First-principles data

When an In atom (with a share of the trapped electrons; neighbours O at 2.04, 2.08, 2.18 and 2.24 Å; H at 2.27 Å; nearest metal In at 2.97 Å; 2.27 Å from the defect) at an O vacancy holding one H (charge -1; as H on metal; the missing O was bonded to 1 In, 2 Ga and 1 Zn; nearest metals Ga at 1.8 Å, Ga at 2.2 Å, In at 2.5 Å, Ga at 3.0 Å and Zn at 3.2 Å) in amorphous In-Ga-Zn oxide (In:Ga:Zn = 3:2:1) is calculated with DFT-r2SCAN (remark: a learned potential made the glass; it may ionize in a larger cell; metals trap two of the electrons, and in HSE06 such forms are almost never as stable as charge +1; includes a lasting rearrangement of the glass), the defect-induced increase in the s-electron population of the atom's sphere is 0.07.
When a Zn atom (with a share of the trapped electrons; neighbours O at 1.98, 2.01 and 2.04 Å; nearest metal In at 2.56 Å; 1.89 Å from the defect) at an O vacancy holding one H (charge -1; as H on metal; the missing O was bonded to 2 In and 2 Zn; nearest metals Zn at 1.9 Å, In at 1.9 Å, Zn at 2.4 Å, In at 2.6 Å and Zn at 3.0 Å) in amorphous indium-zinc oxide (1:2 In:Zn) is calculated with DFT-r2SCAN (remark: a learned potential made the glass; it may ionize in a larger cell; metals trap two of the electrons, and in HSE06 such forms are almost never as stable as charge +1), the defect-induced increase in the s-electron population of the atom's sphere is 0.05.
We ran DFT-r2SCAN on a Ga atom (with a share of the trapped electrons; neighbours O at 1.84, 1.92 and 1.99 Å; nearest metal Ga at 2.52 Å; 3.95 Å from the defect) at interstitial H (charge -1; as a hydroxyl; nearest metals Ga at 2.4 Å, Ga at 2.5 Å, Ga at 2.6 Å, Ga at 2.8 Å and Zn at 3.0 Å) in amorphous gallium-zinc oxide (2:1 Ga:Zn) (remark: a learned potential made the glass; metals trap two of the electrons; includes a lasting rearrangement of the glass) and found that its defect-induced increase in the s-electron population of the atom's sphere is 0.11.
We ran DFT-r2SCAN on a Ga atom (with a share of the trapped electrons; neighbours O at 1.87, 1.88 and 1.93 Å; nearest metal Zn at 2.46 Å; 1.42 Å from the defect) at an O vacancy (charge 0; the missing O was bonded to 1 In, 1 Ga and 1 Zn; nearest metals Ga at 1.4 Å, Zn at 1.6 Å, In at 2.1 Å, Zn at 3.3 Å and Zn at 3.4 Å) in amorphous In-Ga-Zn oxide (In:Ga:Zn = 5:1:3) (remark: a learned potential made the glass) and found that its defect-induced increase in the s-electron population of the atom's sphere is 0.09.
We ran DFT-r2SCAN on a Ga atom (with a share of the trapped electrons; neighbours O at 1.84, 1.88 and 1.95 Å; nearest metal Ga at 2.42 Å; 2.97 Å from the defect) at interstitial H (charge -1; as a hydroxyl; nearest metals Ga at 2.4 Å, Ga at 2.5 Å, Ga at 2.8 Å, Ga at 3.0 Å and Ga at 3.0 Å) in amorphous Ga₂O₃ (a-Ga₂O₃) (remark: a learned potential made the glass; metals trap two of the electrons; includes a lasting rearrangement of the glass) and found that its defect-induced increase in the s-electron population of the atom's sphere is 0.09.
We ran DFT-r2SCAN on an In atom (with a share of the trapped electrons; neighbours O at 2.05, 2.08 and 2.14 Å; nearest metal In at 2.78 Å; 5.04 Å from the defect) at interstitial H (charge -1; as a hydroxyl; nearest metals Zn at 2.4 Å, In at 2.5 Å, Zn at 2.8 Å, Zn at 2.8 Å and Zn at 2.9 Å) in amorphous In-Zn oxide (In:Zn = 2:1) (remark: a learned potential made the glass; it may ionize in a larger cell; metals trap two of the electrons, and in HSE06 such forms are almost never as stable as charge +1; includes a lasting rearrangement of the glass) and found that its defect-induced increase in the s-electron population of the atom's sphere is 0.06.
When an In atom (with a share of the trapped electrons; neighbours O at 2.07, 2.22 and 2.33 Å; nearest metal In at 3.06 Å; 4.11 Å from the defect) at interstitial H (charge -1; as a hydroxyl; nearest metals In at 2.3 Å, In at 2.4 Å, In at 2.7 Å, In at 2.9 Å and In at 2.9 Å) in amorphous indium-gallium oxide (3:1 In:Ga) is calculated with DFT-r2SCAN (remark: a learned potential made the glass; metals trap two of the electrons, and in HSE06 such forms are almost never as stable as charge +1), the defect-induced increase in the s-electron population of the atom's sphere is 0.15.
When a Ga atom (with a share of the trapped electrons; neighbours O at 1.87, 1.90 and 1.93 Å; nearest metal Ga at 2.71 Å; 1.58 Å from the defect) at an O vacancy (charge 0; the missing O was bonded to 2 Ga and 1 Zn; nearest metals Ga at 1.2 Å, Ga at 1.6 Å, Zn at 2.1 Å, Zn at 2.8 Å and Ga at 3.2 Å) in amorphous gallium-zinc oxide (1:1 Ga:Zn) is calculated with DFT-r2SCAN (remark: a learned potential made the glass), the defect-induced increase in the s-electron population of the atom's sphere is 0.08.
We ran DFT-r2SCAN on an In atom (with a share of the trapped electrons; neighbours O at 2.05, 2.18 and 2.24 Å; nearest metal In at 2.69 Å; 2.12 Å from the defect) at an O vacancy holding one H (charge -1; as H on metal; the missing O was bonded to 4 In; nearest metals In at 1.8 Å, In at 2.1 Å, In at 2.5 Å, In at 2.5 Å and Ga at 3.4 Å) in amorphous In-Ga-Zn-O (In:Ga:Zn = 4:1:1) (remark: a learned potential made the glass; it may ionize in a larger cell; metals trap two of the electrons, and in HSE06 such forms are almost never as stable as charge +1) and found that its defect-induced increase in the s-electron population of the atom's sphere is 0.23.
We ran DFT-r2SCAN on an In atom (with a share of the trapped electrons; neighbours O at 2.08, 2.09, 2.14 and 2.14 Å; H at 1.98 Å; nearest metal Zn at 3.11 Å; 1.98 Å from the defect) at an O vacancy with one H 3.3 Å away (charge -1; as H on metal; the missing O was bonded to 3 In and 1 Zn; the metals nearest to the vacant site are In at 1.7 Å, In at 2.1 Å, In at 2.5 Å, In at 2.7 Å and Zn at 3.7 Å) in amorphous In-Ga-Zn-O (In:Ga:Zn = 3:1:2) (remark: a learned potential made the glass; it may ionize in a larger cell; metals trap two of the electrons, and in HSE06 such forms are almost never as stable as charge +1) and found that its defect-induced increase in the s-electron population of the atom's sphere is 0.06.
When a Ga atom (with a share of the trapped electrons; neighbours O at 1.85, 1.93 and 2.02 Å; nearest metal Ga at 2.47 Å; 1.75 Å from the defect) at an O vacancy holding one H (charge -1; as H on metal; the missing O was bonded to 2 Ga; nearest metals Ga at 1.4 Å, Ga at 1.7 Å, Ga at 2.6 Å, In at 2.9 Å and In at 3.5 Å) in amorphous indium-gallium oxide (1:2 In:Ga) is calculated with DFT-r2SCAN (remark: a learned potential made the glass; metals trap two of the electrons, and in HSE06 such forms are almost never as stable as charge +1), the defect-induced increase in the s-electron population of the atom's sphere is 0.13.
When an In atom (with a share of the trapped electrons; neighbours O at 2.12, 2.17 and 2.19 Å; nearest metal In at 3.19 Å; 2.94 Å from the defect) at interstitial H (charge -1; as a hydroxyl; nearest metals In at 2.6 Å, In at 2.7 Å, In at 2.7 Å, In at 2.9 Å and In at 3.5 Å) in amorphous In2O3 is calculated with DFT-r2SCAN (remark: a learned potential made the glass; it may ionize in a larger cell; metals trap two of the electrons, and in HSE06 such forms are almost never as stable as charge +1; includes a lasting rearrangement of the glass), the defect-induced increase in the s-electron population of the atom's sphere is 0.15.
When an In atom (with a share of the trapped electrons; neighbours O at 2.13, 2.16, 2.16 and 2.58 Å; nearest metal Zn at 2.59 Å; 2.55 Å from the defect) at an O vacancy holding one H (charge -1; as H on metal; the missing O was bonded to 1 In, 1 Ga and 1 Zn; nearest metals Ga at 1.8 Å, Zn at 2.1 Å, In at 2.6 Å, Zn at 3.0 Å and Ga at 3.2 Å) in amorphous In-Ga-Zn-O (In:Ga:Zn = 1:2:1) is calculated with DFT-r2SCAN (remark: a learned potential made the glass; it may ionize in a larger cell; metals trap two of the electrons, and in HSE06 such forms are almost never as stable as charge +1), the defect-induced increase in the s-electron population of the atom's sphere is 0.18.
We ran DFT-r2SCAN on an In atom (with a share of the trapped electrons; neighbours O at 2.12, 2.12, 2.23 and 2.23 Å; nearest metal In at 2.88 Å; 3.61 Å from the defect) at an O vacancy (charge 0; the missing O was bonded to 3 In; nearest metals In at 2.1 Å, In at 2.2 Å, In at 2.8 Å, In at 3.6 Å and In at 3.6 Å) in amorphous In-Ga-Zn-O (In:Ga:Zn = 10:1:1) (remark: a learned potential made the glass; it may ionize in a larger cell; includes a lasting rearrangement of the glass) and found that its defect-induced increase in the s-electron population of the atom's sphere is 0.12.